Computed values

With DFT (r2SCAN), we obtain for the N_C–H complex near the interface between SiO2 and the polar faces of 4H-SiC (3.9 Å from the SiO2/4H-SiC(0001) Si-face interface (interface 1), on the 4H-SiC side) (remark: one site in one model; the passivant doesn't stay bonded at the defect; not checked against measurements) an energy change on passivation with the atomic chemical potential set by H2 molecules and the Fermi level at the center of the 4H-SiC bandgap (negative if energy is released) of 1.53 eV.
Calculations on an O vacancy with added 2 H near the interface of amorphous ZrO2 on amorphous SiO2 (0.3 Å into the amorphous ZrO2 from interface 1) with HISS (remark: one site in one model; a lower structure may be missing; the passivant doesn't stay bonded at the defect; a nearby site is lower; a lower state of another sort isn't counted; an unsure charge correction; not checked against measurements) yield a passivation energy with respect to molecular H2 for EF at midgap of amorphous ZrO2 (exothermic < 0) of -0.89 eV.